Simulation summary

crystal & space group & case & theory & remark & result \\
\hline
Zn₅CdS₄Te₂ & Cm, #8 & - & DD-r2SCANH & - & theoretical band-gap energy 2.05 eV \\
BeHgMg2S4 & R3m & - & LDA & - & hole effective mass (harmonic mean over directions) 0.474 m₀ \\
Mo₂RuNi & I4/mmm, #139 & - & PBEsol & - & near-Fermi-level density of states (DOS, window half-width ≈ 0.2 eV) 0.539 states/eV per atom; mean Fermi speed 6.184 10⁵ m/s; Hill shear modulus 133.2 GPa; E_VRH 345.8 GPa; second-order elastic constant C11 381.4 GPa; second-order elastic constant C12 261.6 GPa \\
TiAgB & Cmcm, #63 & -2.4% equibiaxial strain in (100) & MACE-MPA-0 (machine-learned potential) & - & strain energy E_s 10.86 meV/atom; ⟨σ_∥⟩ (tension positive) -5.650 GPa \\
Zn2Sc3InO8 & R-3m & on the lattice of Zn2Al3InO8 & PBEsol & without LO-TO splitting & ω_max(Γ) 761 cm⁻¹ \\
BaFI & P6̄m2, #187 & - & HSE06+BSE & - & n(589 nm) with excitonic effects 2.092 \\
GeO2 & Pna21 & +0.5% uniaxial strain along [100] & PBEsol & - & strain energy E_s 0.046 meV/atom; applied uniaxial stress (σ > 0 for tension) 0.189 GPa \\
Li₃AuSe₂ & R3̄c, #167 & - & MS2 & doubtful: it includes the strain energy of another functional's geometry & heat of formation -0.94 eV/atom \\
Cd₂LaZn₃ & P6/mmm, #191 & using the Mg₂LaZn₃ cell parameters & M06-SX & - & theoretical band-gap energy 0.00 eV \\
Co₃GeAl₂ & P4/mmm, #123 & - & HSEsol & - & v_t (polycrystal) 3.636 km s⁻¹; elastic Debye temperature θ_D 537.5 K \\
CuNi₂Si & I4/mcm, #140 & using the PtNi₂Si cell parameters & r2SCAN-L & - & near-Fermi-level density of states (DOS, window half-width ≈ 0.4 eV) 0.578 states/eV per atom \\
ZnCdHfO₄ & Amm2, #38 & - & r²SCAN & - & theoretical density 7.748 g/cm3; average distance from each atom to its closest neighbor 2.022 Å; lattice parameter along the a axis 3.259 Å; b lattice parameter 5.757 Å; unit-cell edge length c 9.601 Å; average distance between Zn and its 4 nearest neighbours 2.038 Å \\